Simulation summary

formula; symmetry; case; method; remark; result
SiOCH model surface of methylated a-SiO₂ (2.8 Si-CH₃/nm², 1.4 OH/nm²); -; "reaction SiMe3(NHSiMe3) → hmds* + H* (by N-H scission, opening one of the surface's Si-O bonds; SiMe3(NHSiMe3) = hexamethyldisilazane), 1.45 nm² periodic slab model"; ωB97M-V//r2SCAN+rVV10; "not checked against measurements; one patch of a glass that a learned potential made; the slab may have a lower form"; reaction energy from the separated reactants to the adsorbed products 0.91 eV
tetraboron carbide; Cm, #8; tungsten at an interstitial site; HSE06; "a lower state may be missing; a charge may not be stable; this method missed its lab check on levels"; "0–0 transition energy for electron capture starting from charge state +1 2.23 eV; reorganization energy for electron capture by the q = +1 defect 0.14 eV; ⟨ħω⟩ (e⁻ capture, initial q = +1) 93 meV; lower limit of the Huang-Rhys parameter for electron capture at q = +1 1.5; classical barrier height E_b for radiationless electron capture at defect charge +1 7.71 eV; luminescence peak if a centre of charge +1 captures an electron radiatively 2.08 eV"
reaction Mo((CH3)3CN)* + O* → Mo(CH3C(CH2)(CH3)N)* + OH* on Mo(110); -; -; harmonic transition-state theory on RPBE//rev-vdW-DF2; the barrier may be far too high, as the path may not begin at the reactant's lowest pose; lg(k_rev/s⁻¹) at 300 °C, site-normalised, unit coverages 5.3
gaseous Co(tBu-dad); -; name: (1,4-di-tert-butyl-1,4-diazabutadiene)cobalt; B2GP-PLYP-D3(BJ)//ωB97X-D3(BJ); "the doublet is spin-contaminated, so the true gap may differ much; a ground state's spin is unsure"; ΔE_el(quartet → doublet) 0.70 eV